First-principles data

Within DFT (r2SCAN), a BiSbS3(01-18) slab (space group R3m) is found to have a surface formation energy of 0.16 J/m2.

Cu2MgTiO4 (space group P2/m) was studied in r2SCAN+U, where its bulk modulus B equals 148 GPa.

La3SrKTe10 (space group I4mm) was studied in r2SCAN, for the best-conducting or the mean polarisation (remark: above a zero of ε1 at 2.32 eV that is too damped to count), where its first plasmon energy E_p (best-conducting or mean polarisation) equals 14.86 eV.

Na2NiSnO4 (space group P2/m) was studied in r2SCAN+U, where its magnetization M equals 0.00 Bohr magnetons per atom.

Within r2SCAN, from the optical spectrum, AlTi4Si2N8 (space group P63mc) is found to have a free-carrier plasma energy of 3.63 eV.

AgLiK2TeSe (space group P4/nmm) was studied in DFT (r2SCAN), where its average volume per atom equals 27.6 Å3/atom.

stannite ZnCu2SiTe4 (space group I-42m) was studied in r2SCAN+rVV10, where its density ρ equals 5.80 g cm⁻³, its formation energy ΔE_cp relative to the most competing phases equals 11 meV per atom and its cohesive energy of the solid equals 3.30 eV atom⁻¹. When it is measured, the density is 5.77 g/cm³ (stannite, 300 K, X-ray).

PdCdO3 (space group R-3) was studied in hybrid DFT (HSE06), where its theoretical band gap E_g equals 2.48 eV.

a ReVS4(100) slab (space group Pmma) was studied in r2SCAN+rVV10, where its surface formation energy equals 0.19 J/m2.

Within DFT (r2SCAN), MgGeN2 (space group I-42d) (temperature: 300) is found to have a lattice thermal conductivity along the most conductive direction at room temperature (BTE, r2SCAN) of 70.86 W/(m·K), an average lattice thermal conductivity κ_L at room temperature without isotope scattering (Boltzmann transport equation, r2SCAN) of 75.28 W/(m·K), a four-phonon contribution to the total scattering rate of heat-carrying phonons at room temperature (BTE, r2SCAN) of 1.8 %, a phonon mean free path at 50% cumulative lattice thermal conductivity at room temperature (BTE, r2SCAN) of 188.1 nm, a κ_L along a at room temperature (BTE, r2SCAN) of 65.56 W/(m·K) and a κ_L along b at room temperature (r2SCAN, phonon BTE) of 65.56 W/(m·K).

ThTiO4 (space group I41/amd) was studied in r2SCAN+U, where its highest Γ-point phonon frequency without LO–TO splitting equals 832 1/cm, its relative contribution of the strongest band to the total infrared intensity equals 46 %, its maximum IR mode intensity equals 3457 km/mol per formula unit, its volume-normalized sum of all IR mode intensities equals 83.86 km/mol per Å³ and its frequency ω of the phonon with the highest infrared intensity equals 642 1/cm.

BiAg6Li11NaSb5 (space group P-4m2) was studied in r2SCAN with the gap of HSE06, with independent particles, where its k_film(365 nm) equals 2.45 and its refractive index n of the film at 365 nm equals 4.01.

AlYBa2O5 (space group P21/m) was studied in DFT (r2SCAN), where its average volume per atom equals 16.1 Å3/atom.

AuPd7Ge (space group Imm2) was studied in DFT (PBEsol), where its density ρ equals 12.68 g cm⁻³, its formation energy ΔE_cp relative to the most competing phases equals 46 meV per atom and its electronic density of states at the Fermi level N(E_F) equals 1.02 per eV per atom.

TlNbO2F2 (space group Pc) was studied in r2SCAN+rVV10, where its magnetization M equals 0.00 Bohr magnetons per atom.

RhCsTe2 (space group P63/mmc) was studied in r2SCAN+rVV10, where its shear modulus equals 25 GPa and its Young's modulus (Y) equals 63 GPa.

Nb5TaBa3Si4O26 (space group Cm) was studied in DFT (r2SCAN), where its magnetization M equals 0.00 Bohr magnetons per atom.

Within r2SCAN+rVV10, from the optical spectrum, Y3Ca2Te4Cl2 (space group P-3m1) is found to have a free-carrier plasma energy of 3.37 eV.

Within DFT (r2SCAN), W3V (space group Fm-3m) is found to have a magnetization M of 0.00 Bohr magnetons per atom.

Within hybrid DFT (HSE06), CdIn6As4Se4 (space group F-43m) is found to have a theoretical band gap E_g of 0.67 eV.

Hf3Rh2Pd5Ag10 (space group P4/mmm) was studied in phonons alone in r2SCAN, at 300 K, where its electron MFP at room temperature from r²SCAN equals 17.4 nm.

Within DFT (r2SCAN), an IrKO2(10-12) slab (space group P63/mmc) is found to have a surface formation energy of 1.15 J/m2.

Mg3Cd5Se16 (space group R-3) (temperature: 300) was studied in r2SCAN+rVV10, where its lattice thermal conductivity along the c axis at room temperature (BTE, r2SCAN) equals 1.52 W/(m·K).

YAl(BO3)2 (space group R-3) (temperature: 300, grain: 20) was studied in DFT (r2SCAN), where its lattice thermal conductivity along the most conductive direction at room temperature (BTE, r2SCAN) equals 12.53 W/(m·K), its average lattice thermal conductivity κ_L at room temperature without isotope scattering (Boltzmann transport equation, r2SCAN) equals 11.71 W/(m·K), its four-phonon contribution to the total scattering rate of heat-carrying phonons at room temperature (BTE, r2SCAN) equals 3.6 %, its phonon mean free path at 50% cumulative lattice thermal conductivity at room temperature (BTE, r2SCAN) equals 49.9 nm, its κ_L along a at room temperature (BTE, r2SCAN) equals 12.53 W/(m·K) and its κ_L along b at room temperature (r2SCAN, phonon BTE) equals 12.53 W/(m·K).

ScFeBa2O6 (space group P63mc) was studied in r2SCAN+U, where its density ρ equals 5.68 g cm⁻³ and its formation energy ΔE_cp relative to the most competing phases equals -3 meV per atom.

VRbCl6 (space group C2/c) was studied in r2SCAN+rVV10, where its average volume per atom equals 24.8 Å3/atom.

Within DFT (r2SCAN), a ThCr2Si2-type Pd2BaAs2(105) slab (space group I4/mmm) is found to have a surface formation energy of 0.62 J/m2.

Within DFT (r2SCAN), TiZr7Ba8O24 (space group Pm-3m) is found to have a density ρ of 6.17 g cm⁻³, a formation energy ΔE_cp relative to the most competing phases of 6 meV per atom and a cohesive energy of the solid of 6.79 eV atom⁻¹.

Fe2O3CF4 (space group P21/c) was studied in r2SCAN+U+rVV10, where its magnetization M equals 0.00 Bohr magnetons per atom.

Within r2SCAN+rVV10, a CuAg3Si2Te6(-111) slab (space group P1) (remark: may be polar) is found to have a surface formation energy of 0.41 J/m2.

Within AMSET without the carriers' screening of phonons (r2SCAN's bands fitted to HSE06's, with spin-orbit coupling), CdYSbTe (space group P3m1) (temperature: 900, bands: hse06, carriers: holes, doping: 19) is found to have a thermoelectric power from AMSET for 10¹⁹ holes/cm³ at 900 K of 347 μV K⁻¹, a maximum p-type power factor at 900 K from AMSET of 16.0 μW/(cm K²), a p-type PF_max (AMSET, best axis, 900 K) of 17.4 μW/(cm K²), an AMSET peak σS² along the most favorable axis divided by σS² along the least favorable axis at equal p-type doping and 900 K of 1.3 and a peak p-type ZT at 900 K with an assumed lattice thermal conductivity of 0.73.

Within hybrid DFT (HSE06), WHf3N6 (space group Ia-3) is found to have a theoretical band gap E_g of 1.96 eV.